We ran HSE06+D3(BJ) on Sc2OS2 [Cmc21] and found that its formation energy is -2.78 eV per atom.
When Sn2ScSbS5 [R3m] is calculated with r2SCAN+rVV10, the formation energy is -0.91 eV per atom.
When ZrMn2Ti3Nb3Au3 [Cmm2] is calculated with PET-OMat-S (machine-learned potential), the formation energy is -0.18 eV per atom.
When Lu3N2 [P-3m1] is calculated with mBEEF, the formation energy is -1.49 eV per atom.
When the strontium tin oxide Sr2SnO4 [Cmce] is calculated with LDA (remark: doubtful: it includes the strain energy of another functional's geometry), the formation energy is -2.75 eV per atom.
When the titanium cobalt boride TiCo3B [Pm-3m] is calculated with HSE, the formation energy is 0.05 eV per atom.
We ran PET-MAD-S 1.6 (machine-learned potential) on the cesium potassium gold phosphide Cs3KAu2P2 [Pm] and found that its formation energy is -0.57 eV per atom.
We ran r2SCAN+rVV10 on the potassium sodium cadmium sulfide KNaCdS2 [P2/c] (remark: doubtful: it includes the strain energy of another functional's geometry) and found that its formation energy is -1.01 eV per atom.
When Sn2As2Te5 [P-3m1] is calculated with rVV10, the formation energy is -0.12 eV per atom.
We ran LDA on InGaSe2I2 [Cm] (remark: doubtful: it includes the strain energy of another functional's geometry) and found that its formation energy is -0.63 eV per atom.
We ran GGA-PBEsol on YCuAl5 [P4/mmm] and found that its formation energy is -0.29 eV per atom.
We ran GGA-PBEsol on the barium lead selenide BaPbSe2 [R-3m] and found that its formation energy is -1.27 eV per atom.